Calculated properties

Zr2Mo3Si4 (P21/c, No. 14), (010)-oriented surface, 10.1 Å film / r2SCAN meta-GGA / DOS within ~0.2 eV of EF 0.535 states/eV per atom
CuAl2Se4 (I-42m), (101) surface, 14.3 Å film / r²SCAN+SOC / DOS within ~0.2 eV of EF 0.691 states/eV per atom
HfCoNiIn (F-43m, No. 216), (110)-oriented surface, 4.4 Å film / r2SCAN meta-GGA / DOS within ~0.2 eV of EF 0.677 states/eV per atom / spin polarization P close to the Fermi level -14.81 % / highest spin moment of any atom 1.339 μB
PuGe3 (Pm-3m, No. 221), (111)-oriented surface, 7.2 Å film / DFT (PBEsol) (remark: not the ground state) / DOS within ~0.2 eV of EF 1.875 states/eV per atom / spin polarization P close to the Fermi level 74.21 % / highest spin moment of any atom 4.759 μB
VMo11 (Immm, No. 71), (001)-oriented surface, 19.8 Å film / DFT (PBEsol) / DOS within ~0.2 eV of EF 0.692 states/eV per atom
RhPtGe (F-43m, No. 216) / r2SCAN meta-GGA / DOS within ~0.2 eV of EF 0.349 states/eV per atom / Fermi-surface average of vF 8.408 10⁵ m/s
Ca4Se3 (R-3m, No. 166), (10-11)-oriented surface, 3.5 Å film / DFT (PBEsol) (remark: doubtful) / DOS within ~0.2 eV of EF 0.589 states/eV per atom
MnRhSb (F-43m) / DFT (PBEsol) / DOS within ~0.2 eV of EF 0.614 states/eV per atom / Fermi-surface average of vF 4.252 10⁵ m/s / spin polarization P close to the Fermi level 23.12 % / highest spin moment of any atom 3.440 μB
Cr2RhN (R3m, No. 160), (11-20)-oriented surface, 5.4 Å film / DFT (PBEsol) (remark: doubtful) / DOS within ~0.2 eV of EF 1.224 states/eV per atom
La2NiGa6 (Fm-3m, No. 225) / HSE06 hybrid DFT / DOS within ~0.2 eV of EF 0.238 states/eV per atom
MnB4 (Pnnm, No. 58), (010)-oriented surface, 13.3 Å film / r2SCAN meta-GGA / DOS within ~0.2 eV of EF 0.112 states/eV per atom / spin polarization P close to the Fermi level 1.82 % / highest spin moment of any atom 1.837 μB
AgIn5, thin film exposing the (010) face, about 13 Å thick, with Cd for the outermost In / optB88-vdW (remark: doubtful) / DOS within ~0.2 eV of EF 0.393 states/eV per atom
RhCoPt2 (R-3m, No. 166), (11-20)-oriented surface, 5.4 Å film / DFT (PBEsol) / DOS within ~0.2 eV of EF 1.658 states/eV per atom / spin polarization P close to the Fermi level -15.99 % / highest spin moment of any atom 2.061 μB
V3Mo3Si2 (R32, No. 155), (10-10)-oriented surface, 9.7 Å film / HSE12s / DOS within ~0.2 eV of EF 0.541 states/eV per atom
Hf3Ru2Pd (P4/mmm, No. 123), (110)-oriented surface, 9.0 Å film / r²SCAN+SOC / DOS within ~0.2 eV of EF 0.651 states/eV per atom
Fe2Ge, (10-10) film, about 11 Å thick, with Pt for the outermost Fe / BLYP / DOS within ~0.2 eV of EF 0.762 states/eV per atom / spin polarization P close to the Fermi level -56.38 % / highest spin moment of any atom 2.423 μB
V5Mo4Rh (P4/mmm), (110) surface, 6.4 Å film / r2SCAN meta-GGA (remark: doubtful) / DOS within ~0.2 eV of EF 1.209 states/eV per atom
Ta5W4Pd (P4/mmm, No. 123), (110)-oriented surface, 9.1 Å film / DFT (PBEsol) / DOS within ~0.2 eV of EF 0.767 states/eV per atom
Hf2Ni3Cu4 (C2/m, No. 12), (001)-oriented surface, 12.0 Å film / vdW-DF-C09 / DOS within ~0.2 eV of EF 0.515 states/eV per atom
TaWMoSi6 (I4mm, No. 107), (110)-oriented surface, 4.5 Å film / DFT (PBEsol) / DOS within ~0.2 eV of EF 0.732 states/eV per atom
MgBi2 (C2/m) / DFT-LDA / DOS within ~0.2 eV of EF 0.409 states/eV per atom
NdIrP (I41md, No. 109) / HSE06 hybrid DFT / DOS within ~0.2 eV of EF 0.392 states/eV per atom / spin polarization P close to the Fermi level 6.80 % / highest spin moment of any atom 3.030 μB
CaFeNiSi2 (I-4m2, No. 119), (100)-oriented surface, 5.8 Å film / PBEsol+SOC / DOS within ~0.2 eV of EF 0.659 states/eV per atom / highest spin moment of any atom 1.817 μB / largest single-atom μ_orb (magnitude) 0.046 μB
La2AsTe (R-3m), (11-20) surface, 11.0 Å film / HSE06 hybrid DFT / DOS within ~0.2 eV of EF 0.352 states/eV per atom
VTlF2 (R-3m, No. 166), (11-20)-oriented surface, 4.9 Å film / r2SCAN meta-GGA / DOS within ~0.2 eV of EF 0.339 states/eV per atom / spin polarization P close to the Fermi level 53.99 % / highest spin moment of any atom 2.393 μB
Nb2WMo6 (C2/m, No. 12), (100)-oriented surface, 12.1 Å film / HSE06 hybrid DFT / DOS within ~0.2 eV of EF 0.484 states/eV per atom
NbRhNi (Amm2, No. 38), (100)-oriented surface, 9.6 Å film / HSE06 hybrid DFT / DOS within ~0.2 eV of EF 0.473 states/eV per atom
Zr2Co2Sn (P4/mbm, No. 127), (100)-oriented surface, 3.5 Å film / DFT-LDA / DOS within ~0.2 eV of EF 1.008 states/eV per atom
MgAg2In (Fm-3m) / OFR2 / DOS within ~0.2 eV of EF 0.209 states/eV per atom / Fermi-surface average of vF 13.99 10⁵ m/s
Ni3N (P6322, No. 182) / DFT (PBEsol) / DOS within ~0.2 eV of EF 0.597 states/eV per atom
Cu3Au-type MgPt3, (111)-oriented surface, 6.8 Å film / DFT (PBEsol) / DOS within ~0.2 eV of EF 1.004 states/eV per atom
BaNi2Si (Pmmn), (100) surface, 8.0 Å film / r2SCAN meta-GGA (remark: doubtful) / DOS within ~0.2 eV of EF 0.567 states/eV per atom